Computed values

r2SCAN predicts that NbTaC2 [P4/mmm] has a V/N of 11.3 A^3/atom.

PBE gives tetragonal Ba2O9SrTi3 [P4mm, No. 99] an a-axis length of 3.973 Å, a unit-cell edge length c of 12.34 Å, a ρ_calc of 5.542 g/cm^3, an average distance from each atom to its closest neighbor of 2.085 Å, a d_min(Sr–first shell) of 2.696 Å and a longest Sr–neighbour distance in the first coordination sphere of 2.909 Å.

PBE predicts that Ga7P5As2 [R3m] has a B0 of 72 GPa.

SevenNet-0 (machine-learned potential) predicts that tetragonal Al2BiLaO6 [I-42m, No. 121] has a V/N of 11.0 A^3/atom.

rev-vdW-DF2 predicts that monoclinic Br2Cl2GaK [C2/m, No. 12] has a ρ_calc of 3.470 g/cm^3, an average distance from each atom to its closest neighbor of 2.585 Å, an a-axis length of 11.59 Å, a length of lattice vector b of 3.774 Å, a unit-cell edge length c of 7.955 Å and a lattice parameter β (conventional cell) of 110.9 °.

revPBE predicts that tetragonal ordered Hf0.5Zr0.5O2 [P-4m2, No. 115] has a V/N of 11.7 A^3/atom.

PBEsol predicts that trigonal CHfMoN [P3m1, No. 156] (-1% biaxial strain in the (0001) plane) has a DOS near EF (about ±0.2 eV) of 0.358 states/eV per atom, a mean Fermi velocity ⟨vF⟩ of 3.585 10⁵ m/s, a strain energy per atom of 5.115 meV per atom and a mean biaxial stress (tension positive) of -7.114 GPa.

GFN1-xTB (tight binding) gives hexagonal ordered W0.5Mo0.5Se2 [P-6m2, No. 187] (+0.5% biaxial strain in the (0001) plane) a V/N of 19.5 A^3/atom.